At the transition-state theory on rev-vdW-DF2//r²SCAN+rVV10 level, the reaction [C5H7O2]* + HfCp(OMe)3 → OMe* + [C5H7O2]Hf(C5H5)(OMe)2* (HfCp(OMe)3 = (cyclopentadienyl)trimethoxohafnium) at a full inhibitor layer of acetylacetone (enol) (bound by Hacac → C5H7O2* + ½ H2; 2.7 per nm²) on clean W(110) (1.48 nm² periodic slab, gas held at 10 Pa) (remark: not checked against measurements; with estimated vibrations) shows a common logarithm of the forward reaction rate coefficient (per second, from the adsorbed state) at 250 °C of -14.3.
According to transition-state theory on HSE06-D3(BJ)//r²SCAN+rVV10, the reaction F* + Hf(NMe2)4 → NMe2* + HfF(NMe2)3 (Hf(NMe2)4 = tetrakis(dimethylamido)hafnium) on a-Si$_{3}$N$_{4}$ with 4.3 F/nm² and 4.3 NH/nm² (1.16 nm² periodic slab, gas held at 10 Pa) (remark: r2SCAN+rVV10 missed its lab check on sticking probabilities; its edge-sharing tetrahedra may be unusually reactive; one patch of a glass that a learned potential made; the slab has a lower form; with estimated vibrations) has a common logarithm of the forward reaction rate coefficient (per second, from the adsorbed state) at 250 °C of 2.7.
According to transition-state theory on HSE06-D3(BJ)//r²SCAN+rVV10, the reaction O-[C6H15Si]* + MoCl5 → O-MoCl4* + [C6H15Si]Cl at a full inhibitor layer of (tert-butyl)(dimethylamino)dimethylsilane (bound by SiMe2(tBu)(NMe2) + H* → SiC6H15* + C2H7N; 2.1 per nm²) on amorphous SiO2 with 4.1 OH per nm² (1.45 nm² cell, gas at 10 Pa) (remark: not checked against measurements; a higher saddle may lie on the way; one patch of a glass that a learned potential made; the slab has a lower form; with estimated vibrations) has a common logarithm of the forward reaction rate coefficient (per second, from the adsorbed state) at 400 °C of -12.6.
At the transition-state theory on optB88-vdW//r²SCAN+rVV10 level, the reaction O-[C4H12NSi]* + AlMe2(OiPr) → O-AlMe(OiPr)* + [C4H12NSi]Me (AlMe2(OiPr) = isopropoxodimethylaluminium) at a full inhibitor layer of bis(dimethylamino)dimethylsilane (bound by SiMe2(NMe2)2 + H* → SiC4H12N* + C2H7N; 1.8 per nm²) on amorphous Al$_{2}$O$_{3}$ surface with an OH density of 7.2 nm⁻² (1.11 nm² periodic slab, gas held at 10 Pa) (remark: not checked against measurements; one patch of a glass that a learned potential made; the slab has a lower form; with estimated vibrations) shows a common logarithm of the forward reaction rate coefficient (per second, from the adsorbed state) at 250 °C of -13.1.
According to transition-state theory on rev-vdW-DF2//r²SCAN+rVV10, the reaction PCl3 → PCl2* + Cl* (opening one of the surface's Si-Ge bonds) on H-terminated Si$_{0.5}$Ge$_{0.5}$(100)-(2×1) (one H per dimer atom) (1.22 nm² periodic slab, gas held at 10 Pa) (remark: this method missed its lab check on sticking probabilities; a lower path may exist; one random arrangement of the alloy; with estimated vibrations) has a common logarithm of the forward reaction rate coefficient (per second, from the adsorbed state) at 250 °C of -0.7.
According to transition-state theory on ωB97M-V//r²SCAN+rVV10, the reaction [C2H3O2]* + HfCp(NMe2)3 → NMe2* + [C2H3O2]Hf(C5H5)(NMe2)2* (HfCp(NMe2)3 = (cyclopentadienyl)tris(dimethylamido)hafnium) at a full inhibitor layer of acetic acid (bound by AcOH + OH* → C2H3O2* + H2O; 6.7 per nm²), less one molecule per cell, on amorphous HfO$_{2}$ surface with an OH density of 6.7 nm⁻² (1.19 nm² periodic slab, gas held at 10 Pa) (remark: not checked against measurements; one patch of a glass that a learned potential made; with estimated vibrations) has a common logarithm of the forward reaction rate coefficient (per second, from the adsorbed state) at 250 °C of -14.0.
At the transition-state theory on optB88-vdW//r²SCAN+rVV10 level, the reaction [C2H5S]* + Hf(NMe2)4 → NMe2* + [C2H5S]Hf(NMe2)3 (Hf(NMe2)4 = tetrakis(dimethylamido)hafnium) at a full inhibitor layer of ethanethiol (bound by EtSH → C2H5S* + ½ H2; 6.3 per nm²), less one molecule per cell, on clean Ru(0001) (1.57 nm² periodic slab, gas held at 10 Pa) (remark: not checked against measurements; from a constrained structure, not a true saddle; with estimated vibrations) shows a common logarithm of the forward reaction rate coefficient (per second, from the adsorbed state) at 250 °C of -24.3.
According to transition-state theory on rev-vdW-DF2//r²SCAN+rVV10, the reaction [C2H3O2]* + MoO2Cl2 → Cl* + [C2H3O2]MoO2Cl* at a full inhibitor layer of acetic acid (bound by AcOH + OH* → C2H3O2* + H2O; 3.9 per nm²), less one molecule per cell, on amorphous Ta$_{2}$O$_{5}$ surface with an OH density of 4.7 nm⁻² (1.27 nm² periodic slab, gas held at 10 Pa) (remark: not checked against measurements; one patch of a glass that a learned potential made; the slab has a lower form; with estimated vibrations) has a common logarithm of the forward reaction rate coefficient (per second, from the adsorbed state) at 400 °C of 7.8.
According to transition-state theory on rev-vdW-DF2//r²SCAN+rVV10, the reaction Ru(tmm)(CO)3 → Ru(tmm)(CO)2* + CO (Ru(tmm)(CO)3 = tricarbonyl(trimethylenemethane)ruthenium) at a full inhibitor layer of trimethoxy(propyl)silane (bound by Si(nPr)(OMe)3 + H* → SiC5H13O2* + CH4O; 2.0 per nm²) on amorphous TiO$_{2}$ surface with an OH density of 4.1 nm⁻² (1.46 nm² periodic slab, gas held at 10 Pa) (remark: not checked against measurements; one patch of a glass that a learned potential made; with estimated vibrations) has a common logarithm of the forward reaction rate coefficient (per second, from the adsorbed state) at 250 °C of -5.5.